First-principles data

With rev-vdW-DF2, we obtain for ReCl6 in P-31m (-2% biaxial strain in the (0001) plane) a density of states within about 0.2 eV of the Fermi energy of 0.661 states/eV per atom, a DOS spin polarization near E_F of 49.20 %, a maximum site-projected spin moment of 0.729 μ_B, an energy relative to the unstrained structure of 3.779 meV per atom and an average in-plane stress (tensile positive) of -1.039 GPa.
Calculations on Mg3Y3Au2Cu in P-62m (+2.4% biaxial strain in the (11-20) plane, other dimensions held) with DFT-r2SCAN yield a density of states within about 0.2 eV of the Fermi energy of 0.734 states/eV per atom and an average in-plane stress (tensile positive) of 3.511 GPa.
With HSE03+SOC, we obtain for PdO2F in C222_1 (on the lattice of NiO2F) a density of states within about 0.2 eV of the Fermi energy of 0.297 states/eV per atom.
With WC, we obtain for V2CrSi6 in C222 (+1% biaxial strain in the (100) plane) a density of states within about 0.2 eV of the Fermi energy of 0.592 states/eV per atom.
Calculations on Hf6NiGa2 in P-62m (-0.5% uniaxial strain along [0001]) with DFT (LDA) yield a density of states within about 0.2 eV of the Fermi energy of 1.063 states/eV per atom.
Calculations on Au8Ag in I4/mmm (+1% uniaxial strain along [110]) with DFT-PBEsol (remark: doubtful) yield a density of states within about 0.2 eV of the Fermi energy of 0.252 states/eV per atom.
With r2SCAN+rVV10, we obtain for MoTaSnS6 in Cm a density of states within about 0.2 eV of the Fermi energy of 0.341 states/eV per atom.
Calculations on TiPt2Se3Te3 in P3m1 (on the lattice of HfPt2Se3Te3) with optB88-vdW yield a density of states within about 0.2 eV of the Fermi energy of 0.336 states/eV per atom.